First-principles data

Compound & Space group & System & Functional & Remark & Result \\
\hline
CaLa$_2$CSn & P2/m, No. 10 & point defect $\mathrm{In_{Sn}}$, 1 in 6 & hybrid DFT (HSE06) & - & density of electronic states g(E) within roughly 0.4 eV on either side of the Fermi level 0.363 states/eV per atom \\
SrCo$_2$GeN & Cmcm, No. 63 & neutral point defect $\mathrm{Co_{Ge}}$, 30-atom cell & DFT (r2SCAN) & doubtful: the cells may be in different spin or electronic states, so their differences needn't come from the stated change & density of electronic states g(E) within roughly 0.4 eV on either side of the Fermi level 0.451 states/eV per atom; DOS spin polarization near E$_F$ 7.57 %; cell spin magnetic moment 3.135 μ_B; highest spin moment of any atom 2.129 μ_B \\
Y4BiAs2Se & P2/m & neutral As vacancy (site 2 of 2), 32-atom cell & r2SCAN+D3(BJ)-ATM & - & density of electronic states g(E) within roughly 0.4 eV on either side of the Fermi level 0.307 states/eV per atom \\
AuSnSb$_2$ & I$\bar{4}$2d, No. 122 & point defect $\mathrm{In_{Sn}}$, 1 in 8 & BEEF-vdW & - & density of electronic states g(E) within roughly 0.4 eV on either side of the Fermi level 0.464 states/eV per atom \\
YNb$_2$Ru$_3$ & P4/mmm, No. 123 & - & optB88-vdW & - & density of electronic states g(E) within roughly 0.4 eV on either side of the Fermi level 0.846 states/eV per atom \\
L10 VIr & P4/mmm, No. 123 & point defect $\mathrm{Cd_{Ir}}$, 1 in 16 & DFT (PBEsol) & - & density of electronic states g(E) within roughly 0.4 eV on either side of the Fermi level 0.960 states/eV per atom \\
CoAl$_4$ & I4/mmm, No. 139 & - & DFT (r2SCAN) & - & density of electronic states g(E) within roughly 0.4 eV on either side of the Fermi level 0.387 states/eV per atom \\
Ni$_2$Ge (dinickel germanide) & P6$_3$/mmc, No. 194 & - & DFT (LDA) & - & density of electronic states g(E) within roughly 0.4 eV on either side of the Fermi level 0.537 states/eV per atom \\
La$_2$Pd$_3$InSn$_4$ & P$\bar{4}$m2, No. 115 & neutral point defect $\mathrm{Vac_{Sn}}$ (site 2 of 3), 30-atom cell & r2SCAN+SOC & - & density of electronic states g(E) within roughly 0.4 eV on either side of the Fermi level 0.429 states/eV per atom \\
V3Co & Pm-3n & Pb substituting for V, 1 in 24 & DFT (PBEsol) & - & density of electronic states g(E) within roughly 0.4 eV on either side of the Fermi level 1.037 states/eV per atom \\
Fe$_2$Co$_5$Si & Pbam, No. 55 & neutral point defect $\mathrm{Co_{Si}}$, 32-atom cell & DFT (PBEsol) & - & density of electronic states g(E) within roughly 0.4 eV on either side of the Fermi level 0.934 states/eV per atom; DOS spin polarization near E$_F$ -21.85 %; cell spin magnetic moment 46.64 μ_B; highest spin moment of any atom 2.584 μ_B \\
Au$_2$Cu$_3$ & P4/m, No. 83 & point defect $\mathrm{Pt_{Au}}$, 1 in 12 & hybrid DFT (HSE06) & - & density of electronic states g(E) within roughly 0.4 eV on either side of the Fermi level 0.211 states/eV per atom \\
NbSe2 & P63/mmc & - & rVV10 & - & density of electronic states g(E) within roughly 0.4 eV on either side of the Fermi level 0.650 states/eV per atom \\
V3Mo5 & P4/mmm & Ti substituting for V (site 1 of 2), 1 in 12 & DFT (PBEsol) & - & density of electronic states g(E) within roughly 0.4 eV on either side of the Fermi level 0.642 states/eV per atom \\
Mn5Si3-type Zr5Si3 & P63/mcm & Bi substituting for Zr (8-fold site), 5% Bi & AM05 & - & density of electronic states g(E) within roughly 0.4 eV on either side of the Fermi level 0.591 states/eV per atom \\
AgZnIn & P3m1, No. 156 & neutral point defect $\mathrm{Vac_{Ag}}$, 27-atom cell & hybrid DFT (HSE06) & doubtful & density of electronic states g(E) within roughly 0.4 eV on either side of the Fermi level 0.284 states/eV per atom \\
ordered Hf$_{0.5}$Ti$_{0.5}$Te$_2$ & P$\bar{3}$m1, No. 164 & - & mBEEF & - & density of electronic states g(E) within roughly 0.4 eV on either side of the Fermi level 0.373 states/eV per atom \\
Ge$_2$TeSe$_6$ & C2/m, No. 12 & - & rev-vdW-DF2 & - & density of electronic states g(E) within roughly 0.4 eV on either side of the Fermi level 0.313 states/eV per atom \\
Hf$_4$ZrC$_2$N$_3$ & I4mm, No. 107 & neutral point defect $\mathrm{C_{N}}$ (site 3 of 3), 50-atom cell & hybrid DFT (HSE06) & - & density of electronic states g(E) within roughly 0.4 eV on either side of the Fermi level 0.203 states/eV per atom \\
Pd$_5$In$_6$ & C2/m, No. 12 & neutral point defect $\mathrm{Vac_{Pd}}$ (site 2 of 3), 33-atom cell & hybrid DFT (HSE06) & - & density of electronic states g(E) within roughly 0.4 eV on either side of the Fermi level 0.278 states/eV per atom \\
Sc4Pd3In & R-3m & - & DFT (r2SCAN) & - & density of electronic states g(E) within roughly 0.4 eV on either side of the Fermi level 0.616 states/eV per atom \\
ScAg$_2$Sb & P4/mmm, No. 123 & neutral point defect $\mathrm{Vac_{Sb}}$, 32-atom cell & r2SCAN-L & - & density of electronic states g(E) within roughly 0.4 eV on either side of the Fermi level 0.421 states/eV per atom \\
Ca$_2$Zn$_3$Ga$_4$Al & P$\bar{4}$m2, No. 115 & point defect $\mathrm{Cd_{Al}}$, 1 in 4 & hybrid DFT (HSE06) & - & density of electronic states g(E) within roughly 0.4 eV on either side of the Fermi level 0.248 states/eV per atom \\
SrPtAuIn & R3m, No. 160 & - & MS-PBEl & - & density of electronic states g(E) within roughly 0.4 eV on either side of the Fermi level 0.397 states/eV per atom \\